Computed values

Formula; System; Theory; Remark; Migration energy barrier transverse to [1̄10] [eV]
adsorbed Al atom on fcc-Al(331); ideal unreconstructed surface, larger cell, N_sites = 135; RPBE; "the same calculation in r2SCAN missed its lab check; a lower path may exist"; 0.72